Calculated properties

* Ca6BiS2ClF10 (space group I4mm): HSE06 calculated band gap 1.3 eV
* AcP (space group Fm-3m): HSE06 calculated band gap 0.6 eV
* CdGa2SnAs4 (space group I-42m): HSE06 calculated band gap 0.6 eV
* CrSiP2ON5 (space group Cm): HSE06 calculated band gap 3.9 eV
* KSrBiTeO6 (space group P-1): DD-r2SCANH with spin-orbit coupling calculated band gap 2.9 eV
* Zn4H2SCl4 (space group I-4): HSE06 calculated band gap 5.1 eV
* KNa3Ta4Si8O28 (space group P1): r²SCAN calculated band gap 4.8 eV
* KNa3InGa3BiSb15 (space group Pm): HSE06 calculated band gap 0.6 eV
* Rb4Mg3Hg3Te8 (space group I222): HSE06 calculated band gap 2.1 eV
* CsSnBi (space group Cmc21): r²SCAN calculated band gap 0.2 eV
* ScTe2 (space group P-3m1): r²SCAN calculated band gap 0.0 eV
* PbAl2O5 (space group Cmcm): HSE06 calculated band gap 3.1 eV